O72 V1 W5 Y36 (No. 2)
functional: r2SCAN
enthalpy of formation: -3.60 eV/atom

Cd2 Cu1 Ga1 S3 Se1 (No. 8)
functional: r2SCAN
electronic part of the relative permittivity at the r²SCAN level: 6.93